DFT-r2SCAN run on Ba2CaPbTi4O12 (space group Fmm2) finished: effective mass of electrons = 0.82 m0
optB88-vdW run on CaZnSbH (space group R-3m) finished: effective mass of electrons = 0.66 m0
rVV10 run on ZrF4 (space group #68), 2D form, 2 layers finished: effective mass of electrons = 2.61 m0
vdW-DF3-opt2 run on SnNaF2Cl (space group #11) (remark: doubtful) finished: effective mass of electrons = 0.81 m0
DFT-PBEsol run on InScY2Na4Se8 (space group #12) finished: effective mass of electrons = 0.16 m0
DFT (LDA) run on K2CdGeSe4 (space group I-42m) finished: effective mass of electrons = 0.47 m0
DFT-r2SCAN run on Al2GeSe (space group #122) finished: effective mass of electrons = 0.34 m0
N12 run on Sc2O2ClBr (space group Pmm2), sheet, 3 layers finished: effective mass of electrons = 1.22 m0
DFT-r2SCAN run on Hg2Cd3Zn5Se2Te8 (space group #6) finished: effective mass of electrons = 0.08 m0
r2SCAN+D3(BJ) run on RuTiPb2O6 (space group #6) (remark: doubtful: the gap is so narrow that the bands may be inverted) finished: effective mass of electrons = 2.08 m0
r2SCAN+D3(BJ)-ATM run on Al4InP5 (space group #82) (remark: doubtful) finished: effective mass of electrons = 0.33 m0
DFT-HSE06 run on TaRb3Se2Po2 (space group #42) finished: effective mass of electrons = 0.91 m0
DFT-PBEsol run on BiLa2SbO4Te2 (space group #38) finished: effective mass of electrons = 0.17 m0
rVV10 run on Ga2Te5 (space group #12) (remark: doubtful) finished: effective mass of electrons = 0.40 m0
DFT-PBEsol run on SnMg3STeSe2 (space group #8) finished: effective mass of electrons = 0.31 m0
DFT-PBEsol run on MgAs2O6 (space group #162) finished: effective mass of electrons = 0.35 m0